{"formula": "monoclinic mercury zinc gallium antimonide (HgZnGaSb₂)", "sg": "P2/m", "xc": "GGA-PBE", "mean distance from the Sb site to its 2 nearest neighbours [Å]": 2.752}
{"formula": "Cs3KAg2Sb2", "sg": "Pm", "xc": "GGA-PBE", "mean distance from the Sb site to its 2 nearest neighbours [Å]": 2.720}